| crystal | symmetry | system | theory | remark | isotropic part of the ¹⁷O hyperfine tensor [MHz] | uniaxial hyperfine constant b of the oxygen-17 nucleus (A∥ = a + 2b) [MHz] | nuclear quadrupole coupling constant of ¹⁷O [MHz] | N↑ − N↓ in the atom's Voronoi cell [electrons] |
|---|---|---|---|---|---|---|---|---|
| monoclinic hafnium oxide | P21/c | Fe atom occupying a Hf lattice site (FeHf), charge -1, spin 5/2, about C1 symmetry, nucleus: O with 3 Hf at 2.11 to 2.23 Å and 1 Fe at 2.20 Å, 2.2 Å from the atom with the most spin | DD-PBE0 on HSE06 geometries | - | -7.56 | -2.60 | -0.88 | 0.074 |
| alpha-quartz SiO2 | P3221 | Ge on Si's site next to a vacancy of O, charge -1, spin 1/2, about C1 symmetry, nucleus: O with 2 Si at 1.60 to 1.66 Å, 3.45 Å from the atom with the most spin | DD-PBE0 on HSE06 geometries | a lower, rearranged state exists | -30.8 | -1.93 | -5.74 | 0.012 |
| sapphire (alumina) | - | H–O defect pair (H_i–O_i), charge 0, spin 1/2, about C1 symmetry, nucleus: O with 4 Al at 1.83 to 2.04 Å, 3.81 Å from the atom with the most spin | PBEsol on HSE06 geometries | this charge is never the stable one | -14.2 | -5.87 | 2.19 | 0.034 |